Computed values

The V_Al defect in Al3Ta [#139] (Al3Ti-type structure) was studied in RPBE (remark: the same calculation in r2SCAN missed its lab check on diffusion in compounds), where its effective E_f of the defect in stoichiometric material at 300 °C equals 1.34 eV.
Within r²SCAN, O-vacancy defect near the interface of an amorphous Al2O3 film on amorphous InGa3Zn2O8 (layer: amorphous InGa3Zn2O8, distance from interface 2: 5.0 Å, bonded atoms: 2 Ga + 2 Zn, Fermi level: VBM of a-InGa3Zn2O8, reference: O2 molecules) (remark: one site in one model; not checked against measurements) is found to have a ΔE_f, charge state +1 of 2.36 eV and a ΔE_f, charge state 0 of 3.93 eV.
The etch step *NH + HF(g) → F (on 1 Ga) + *NH-H (HF splitting its H-F bond) on GaN(10-10) with each surface Ga terminated by one F and each surface N by one H (cell area 0.99 nm²) was studied in transition-state theory on HSE06-D3(BJ)//r²SCAN+rVV10 (remark: not checked against measurements), where its log10 of the reaction rate per free site in s⁻¹ from the gas phase at 1 Torr and 25 °C equals -19.3, its log10 of the reaction rate per free site in s⁻¹ from the gas phase at 1 Torr and 250 °C equals -10.0, its log10 of the reaction rate per free site in s⁻¹ from the gas phase at 1 Torr and 600 °C equals -5.0, its log10 of the forward rate constant (s⁻¹) at 25 °C, starting from the adsorbed reactant equals -17.6, its log10 of the forward rate constant (s⁻¹) at 250 °C, starting from the adsorbed reactant equals -4.8 and its log10 of the forward rate constant (s⁻¹) at 600 °C, starting from the adsorbed reactant equals 2.0.
Within r²SCAN molecular dynamics, the Ge PKA in Ge [#227] (PKA coordinated by 4 Ge, 144-atom supercell, 0 K, recoil direction [-1 -0.52 -0.09], 43° from the direction to a bonded neighbor, impact parameter 1.2 Å with the Ge atom 3.8 Å ahead, single trajectory, PKA energy 17.2 eV) is found to have a PKA displacement at t = 664.62 fs of 4.32 Å and a PKA displacement at t = 1002.12 fs of 4.27 Å.
An O atom (bonded to 2 In and 2 Zn; 3.59 Å from the defect) at interstitial H (charge +1; as a hydroxyl; nearest metals Zn at 2.3 Å, Ga at 2.5 Å, In at 2.6 Å, Zn at 2.8 Å and In at 2.9 Å) in reduced-density amorphous InGaZnO4 (ρ = 5.53 g cm⁻³) was studied in LAK on r²SCAN geometries (remark: such values missed their lab check; a learned potential made the glass), where its oxygen-17 quadrupolar coupling C_Q equals 3.39 MHz.
Within r²SCAN-D4//PBE0-D3(BJ), the gas-phase reaction ScEt3 → ScEt2 + Et (remark: not checked against measurements) is found to have a reaction enthalpy for bond cleavage at 298 K of 267.4 kJ/mol.
Within ωB97M-V/SMD//B3LYP-D4, the splitting in aqueous solution, by the F⁻ anion with the NH4⁺ cation, of the Si–N bond in the Si(OH)3-N(SiH3)2 cluster used to model silicon nitride (with 3 extra water molecules treated explicitly, 1 mol L⁻¹ preassembled etchant, via an associative pathway) (remark: this method missed its lab check; the change with temperature is unreliable; ωB97M-V's Si-N barriers are far below those from measured etch rates) is found to have a Gibbs free energy barrier at 80 °C (largest rise from the reactants or any preceding minimum) of 68.4 kJ/mol and a log10 of the pseudo-first-order Eyring rate constant per bond in s⁻¹ at 80 °C and 1 mol/L preassociated etchant of 2.8.
The reaction [C2H3O2]* + HfCp(OMe)3 → OMe* + [C2H3O2]Hf(C5H5)(OMe)2 (HfCp(OMe)3 = (cyclopentadienyl)trimethoxohafnium) at a full inhibitor layer of acetic acid (bound by AcOH + NH2* → C2H3O2* + NH3; 4.3 per nm²) on NH2/NH-terminated amorphous Si3N4 (4.3 NH2/nm², 4.3 NH/nm²) (surface cell area 1.16 nm²) was studied in optB88-vdW//r²SCAN+rVV10 (remark: not checked against measurements; a higher saddle may lie on the way; from a constrained structure, not a true saddle; its edge-sharing tetrahedra may be unusually reactive; one patch of a glass that a learned potential made; the slab has a lower form), where its E_TS relative to the separated reactants equals 0.43 eV and its E_TS − E_IS, with the adsorbed state as initial state (IS) equals 1.41 eV.
Within r²SCAN on HSE06 geometries, the N_O defect in HfZrO4 [#7] (polar orthorhombic phase, Hf and Zr in alternate (001) planes, charge +2, spin 1/2, on the O site with 2 Hf and 1 Zr at a mean 2.11 Å, about C1 symmetry, nucleus: O with 2 Zr at 2.05 to 2.16 Å and 1 Hf at 2.10 Å, 2.57 Å from the atom with the most spin) (remark: in a test radical the isotropic part was over 25% off the all-electron value) is found to have an isotropic hyperfine parameter a for ¹⁷O of -12.0 MHz and a ¹⁷O dipolar hyperfine coupling T (A∥ = a_iso + 2T) of -6.39 MHz.
Within r²SCAN + T-matrix and Boltzmann transport, the Ta_In defect in zincblende InAs [#216] (defect charge +2, concentration 1e20 cm⁻³, carrier-phonon scattering not included) (remark: this method missed its lab check on dopants that give free carriers; the change in the bonds probably reaches beyond the atoms calculated; the host's gap nearly or wholly closes in this functional) is found to have an average inverse relaxation time for phonon-defect scattering at 0.5 THz (mass term only) of 0.024 ns⁻¹, an average inverse relaxation time for phonon-defect scattering at 1 THz (mass term only) of 1.0 ns⁻¹, an average inverse relaxation time for phonon-defect scattering at 1.5 THz (mass term only) of 17 ns⁻¹ and an average inverse relaxation time for phonon-defect scattering at 2 THz (mass term only) of 7.4 ns⁻¹.
Pd on Si's site next to interstitial H in diamond cubic Si [Fd-3m] (charge 0, spin 1/2, about C1 symmetry) was studied in HSE06, where its total spin-up minus spin-down population of the H atoms equals 0.02 electrons, its total spin-up minus spin-down population of the Pd atoms equals 0.18 electrons and its total spin-up minus spin-down population of the Si atoms equals 0.79 electrons.
Within ωB97M-V//ωB97X-D3(BJ), the gas-phase dissociative electron attachment e⁻ + AuMe(NH3) → Au(NH3)⁻ (as loosely held pieces) + CH3 (remark: not checked against measurements) is found to have a 0 K thermochemical threshold energy of 1.61 eV.
gaseous GeMe3(NSi2H6) (name: (disilylamino)trimethylgermane) was studied in binary-encounter-Bethe (BEB) theory on Hartree-Fock orbitals with an ωB97M-V threshold (remark: not checked against measurements), where its total electron-impact ionization cross section Q_ion(10 eV) equals 0.166 Å², its total electron-impact ionization cross section Q_ion(12 eV) equals 0.570 Å², its total electron-impact ionization cross section Q_ion(15 eV) equals 2.53 Å², its total electron-impact ionization cross section Q_ion(20 eV) equals 7.75 Å², its total electron-impact ionization cross section Q_ion(30 eV) equals 15.2 Å² and its total electron-impact ionization cross section Q_ion(50 eV) equals 20.8 Å².
atomic O adsorbed on Si-terminated tetragonal MoSi2(112) precovered with 14.5 O per nm² (supercell area of 1.24 nm²) was studied in rev-vdW-DF2 (remark: this method missed its lab check on clean surfaces; the surface itself rearranges; the layer has a lower arrangement that the search missed; may include a further rebuilding of the surface), where its formation energy (reference species: H2O(g), H2(g)) equals -0.82 eV and its adsorption energy difference from the bare surface (positive if weaker) equals 0.07 eV.
The reaction O-H* + MoCp2H2 → O-MoH(C5H5)2* + H2 (MoCp2H2 = bis(cyclopentadienyl)dihydridomolybdenum) on H/O/TiN(111) with a full O layer on the next-layer N sites and an H:O ratio of 1:3, H sitting on O (0.93 nm² supercell, gas pressure 10 Pa) was studied in transition-state theory on rev-vdW-DF2//r²SCAN+rVV10 (remark: this method missed its lab check on sticking probabilities; from a constrained structure, not a true saddle; with estimated vibrations), where its Arrhenius activation energy for reaction from the adsorbed state (250 °C) equals 1.30 eV, its log10 of the first-order rate constant for reaction of the adsorbed species, in s⁻¹, at 250 °C equals 0.3 and its log10 of the reactive sticking coefficient at 250 °C equals -9.1.
Within scalar-relativistic Hartree-Fock, an isolated system of one neutral cobalt atom and one neutral lanthanum atom (lowest-energy electronic solution found, vs. two non-interacting atoms) (remark: not checked against measurements) is found to have a pair potential V(r) at r = 0.3 Å of 9222.0 eV, a pair potential V(r) at r = 0.35 Å of 6186.5 eV, a pair potential V(r) at r = 0.4 Å of 4335.3 eV, a pair potential V(r) at r = 0.45 Å of 3051.8 eV, a pair potential V(r) at r = 0.5 Å of 2173.2 eV and a pair potential V(r) at r = 0.6 Å of 1184.7 eV.
Within transition-state theory on r²SCAN+rVV10, the reaction [C6H5N]H* + InMe3 → [C6H5N]InMe2* + CH4 (InMe3 = trimethylindium) at a full inhibitor layer of aniline (bound by aniline → C6H6N* + ½ H2; 2.6 per nm²) on bare Mo(110) (1.54 nm² cell, gas at 10 Pa) (remark: not checked against measurements; with estimated vibrations) is found to have an Arrhenius activation energy for reaction from the adsorbed state (250 °C) of 1.28 eV, a log₁₀ of the Arrhenius prefactor for the surface reaction starting from the adsorbed state, in s⁻¹, at 250 °C of 10.8, a log10 of the first-order rate constant for reaction of the adsorbed species, in s⁻¹, at 250 °C of -1.6, a log10 of the rate constant of the reverse reaction in s⁻¹ at 250 °C of -2.3 and a log10 of the reactive sticking coefficient at 250 °C of -11.2.
Within HSE06 on r²SCAN geometries, an In atom (with a share of the trapped electrons; neighbours O at 2.06, 2.12, 2.12 and 2.42 Å; nearest metal In at 3.03 Å; 1.76 Å from the defect) at an O vacancy (charge 0; the missing O was bonded to 3 In; nearest metals In at 1.8 Å, In at 2.0 Å, In at 2.0 Å, Ga at 3.2 Å and In at 3.6 Å) in indium gallium oxide (amorphous, 1 In per 1 Ga) (remark: such values missed their lab check, which had only other elements; a learned potential made the glass) is found to have a ¹¹⁵In quadrupolar coupling constant C_Q of 293 MHz and an electric field gradient asymmetry parameter of 0.37.
gaseous Hf(OMe)4(PH3) (name: tetramethoxo(phosphine)hafnium) was studied in ωB97M-V//ωB97X-D3(BJ), where its ΔE for cation relaxation from the neutral equilibrium structure to a rearranged structure equals -1.76 eV.
the Zn(OH)(H2O)2-OGa(OH)2(H2O) + HF2⁻ reaction in water (Zn-O cleavage, cluster model of In, Ga, Zn or Sn oxide, e.g. IGZO, ITO) (with 3 more explicit water molecules and 1 mol dm⁻³ etchant, entering group attaches to the metal first, not the most favourable route found) was studied in LC-ωPBE-D3(BJ)/SMD//B3LYP-D4 (remark: this method missed its lab check; the metal has fewer neighbors than in many solids, so may react far more easily than its film; the metal may hold too few waters; ωB97M-V's barriers on metals are below measured ones; forms with a further bridge, which can be much lower, were left out), where its Gibbs free energy barrier at 25 °C (largest rise from the reactants or any preceding minimum) equals 27.6 kJ/mol.
Within r²SCAN, the recoil ejection of Cl from the surface of dimerized Si0.5Ge0.5(100) (2×1) with one Cl adsorbed on every dimer atom (kick 50° from the outward normal at a random open azimuth to the Cl atom, which has 1 Cl-Ge bond to the surface and is outermost, 1.22 nm² cell at 0 K) (remark: on a coarse k-mesh that may miss the band edges) is found to have a calculated electronic band gap of the surface slab before the recoil impulse of 1.51 eV.
The band of the bend of CH bonded to two C and Hf (the 2nd highest in wavenumber of 6 such; one mode per cell) at the reacting site after the step O-Hf(C5H5)(NMe2)2* → O-HfH(C5H5)(NMe2)* + MeN=CH2 (earlier: HfCp(NMe2)3 binds at O-H and loses NMe2 as HNMe2) on SiO2(101) (α-cristobalite, 4.9 single silanols/nm²) (1.6 nm² surface cell) was studied in PBEsol (remark: such values missed their lab check in r2SCAN+rVV10; the product may have lower forms), where its ν̃_harm equals 1221 1/cm.
The Si_Ga–O_i complex in β-Ga2O3 (-1 charge state, on the gallium site with 4 oxygen neighbors between 1.84 and 1.87 Å) was studied in r²SCAN (remark: such values missed their lab check, which had only other elements), where its Ga 2p E_B(defective) − E_B(pristine) in the initial-state picture for an atom 4.7 Å from the defect centre equals -0.76 eV.
Within HSE06, wurtzite-type GaN substituted with beryllium on 18.8% of the cation sites and compensating nitrogen vacancies on 6.25% of the nitrogen sites (cell and ions relaxed to zero stress, single Ga39Be9N45 SQS cell) (remark: the same calculation in r2SCAN+rVV10 missed its lab check) is found to have an ε∞ (E ⊥ c) of 4.88 and a high-frequency dielectric constant parallel to the c axis of 5.00.
Within r²SCAN-D4//ωB97X-D3(BJ), the gas-phase dissociative ionization e⁻ + SnMe3(Me-amd) → SnMe3 + Me-amd⁺ (rearranged) + 2 e⁻ (Me-amd: N,N'-dimethylacetamidinato) (remark: not checked against measurements) is found to have a 0 K thermochemical threshold energy of 11.13 eV.
Within r²SCAN ΔSCF on r²SCAN+rVV10 geometries, a C atom (in C12H31N4W; bonded to N and 3 C; one of 2 alike) of reacted W(NtBu)2(NMe2)2 (turned into C12H31N4W (with H from the slab, on O)) on amorphous Al2O3 with 7.2 OH per nm² (coverage 0.45 per nm²) (remark: its lab check passed, but had no case like this; one small patch, and a learned potential made the glass; the surface is metastable, as it has a lower form; other products may be lower) is found to have a C 1s binding energy (referenced to the vacuum level of the adsorbate-free surface, calibrated to one measured line) of 291.37 eV.
The N_O–H_i complex in zircon-type HfSiO4 (q = +1, S = 1/2, approximately C1 symmetry) was studied in HSE06 (remark: this charge is never the stable one), where its total spin-up minus spin-down population of the H atoms equals 0.03 electrons, its total spin-up minus spin-down population of the Hf atoms equals 0.00 electrons, its total spin-up minus spin-down population of the N atoms equals 0.73 electrons, its total spin-up minus spin-down population of the O atoms equals 0.23 electrons and its total spin-up minus spin-down population of the Si atoms equals 0.00 electrons.
Within r²SCAN+rVV10, the TaC/GaN/TaC stack in short circuit ((0001)-oriented wurtzite film, C-terminated (111) electrodes) (8 cation layers thick, rock-salt TaC strained to match the film, single domain) (remark: not checked against measurements; an interface reacted) is found to have an out-of-plane polarisation at the film centre normalised to the bulk value of 101 %.
The reaction H* + H* → H2(g) (recombinative desorption) at the two atoms of one dimer (Ga-H and P-H) on otherwise adsorbate-free GaP(001) in the 2×4 mixed-dimer structure (2.36 nm² supercell) was studied in rev-vdW-DF2//r²SCAN+rVV10 (remark: r2SCAN+rVV10 missed its lab check on barriers; a higher saddle may lie on the way; the surface rearranged as it relaxed), where its activation energy barrier (E_a) equals 1.33 eV and its reverse activation energy from the adsorbed products equals 0.96 eV.
the gas-phase reaction Cu(hfac)2(PH3) → Cu(hfac)2 + PH3 (hfac: hexafluoroacetylacetonato) was studied in ωB97M-V//PBE0-D3(BJ) (remark: this method missed its lab check), where its reaction enthalpy for bond cleavage at 298 K equals 25.8 kJ/mol, its ΔG_rxn at 298 K and 1 bar equals -7 kJ/mol, its ΔG_rxn at 500 K and 1 bar equals -32 kJ/mol and its ΔG_rxn at 700 K and 1 bar equals -56 kJ/mol.
Within PBE0-D3(BJ)//ωB97X-D3(BJ), the gas-phase dissociation Sc(SiMe3)Cl2 → ScCl2 + SiMe3 (remark: not checked against measurements) is found to have a ΔE_diss(0 K) of 2.30 eV.
A Zn atom (bonded to 4 O; to 5 O without the defect; 3.92 Å from the defect) at interstitial H (charge +1; as a hydroxyl; nearest metals Zn at 2.5 Å, Zn at 2.5 Å, In at 2.6 Å, Zn at 2.7 Å and In at 2.7 Å) in amorphous 1:1:4 indium-gallium-zinc oxide was studied in r²SCAN (remark: not checked against measurements; a learned potential made the glass; includes a lasting rearrangement of the glass; without the cell's charged background, about 0.2 eV higher per unit of positive charge; with the core hole its sign may differ), where its Zn 1s binding energy shift in the initial-state approximation, relative to the Zn mean in the pristine film equals 0.11 eV and its initial-state Zn 1s core-level shift (CLS) from the same atom's binding energy in the pristine structure equals 0.08 eV.